Simulation summary

## bilayer of α-In2Se3-type In2Te3 (fourfold side down) in AbBcA CbBaC stacking, atomic planes listed from the bottom, A/B/C for anions and a/b/c for cations
r2SCAN+rVV10 results
remark: not checked against measurements; rough, as the gap is nearly or fully closed; a layer's own planes slip at some shifts, so it may keep its form only by symmetry
energy relative to AbBcA BaAcB stacking: -0.57 meV per unit cell
electrostatic potential step (vacuum above minus below): -1870.4 mV
electron transfer from the lower layer to the upper: -2.89 ×10¹² cm⁻²